Simulation summary

Task: estimate the GGA-PBE result for MnSe in R-3m, rhombohedral (at 2 GPa).
Answer: unit-cell edge length a 3.787 Å, lattice parameter c 9.234 Å, ρ 5.817 g/cm3, mean distance to the closest neighbouring atom 2.674 Å, shortest Se–neighbor distance in the first coordination shell 2.674 Å and longest center-to-vertex distance in the Se coordination polyhedron 2.674 Å
In the lab, MnSe (cubic, Fm-3m) at ambient pressure shows a density of 5.35 g/cm³.

Task: estimate the GGA-PBE result for hcp Ru (at 4 GPa).
Answer: DOS within ~0.2 eV of EF 0.785 states/eV per atom and ⟨vF⟩ 6.652 10⁵ m/s